Within PBEsol, the band of the bend of SiH bonded to three Si (6 modes per cell) at the reacting site before the step SiH2Cl* → SiH* + HCl(g) (at two bonded surface atoms (Si-SiH2Cl and Si-H)) on otherwise hydrogen-terminated Si(110) surface (1.3 nm² cell) (remark: not checked against measurements; rough, from few k-points) is found to have a total in-plane IR intensity per cell (both components added) of 1600 km/mol.